First-principles data

According to r²SCAN ΔSCF on r²SCAN+rVV10 geometries, a surface Ti atom (bonded to 5 O, and to O of the adsorbate; 1.5 Å below the adsorbate-free surface's top heavy atom) beside adsorbed atomic O on hydroxyl-covered anatase TiO2(001) with a terminal OH density of 4.7 × 10¹⁴ cm⁻² (coverage 0.78 × 10¹⁴ cm⁻²) (remark: the real surface's full reconstruction is left out; a bond of the surface opens; less sure for a transition metal in a compound) has a Ti 2p3/2 CLS relative to the substrate component of -0.35 eV, an initial-state term of ΔE_B(Ti 2p3/2) relative to the substrate line of -0.63 eV and a Ti 2p3/2 final-state shift vs. the substrate line of 0.28 eV.